According to DD-PBE0 on HSE06 geometries, the carbon-carbon pair (CAl–CAl) in alpha-Al₂O₃ (charge +3, spin 1/2, about C1 symmetry, nucleus: Al with 5 O at 1.82 to 1.99 Å, 1.99 Å from the atom with the most spin) (remark: the isotropic part lacks core polarization) has an isotropic ²⁷Al hyperfine coupling a of -13.5 MHz and an axial ²⁷Al hyperfine coupling b (A∥ = a + 2b) of 1.05 MHz.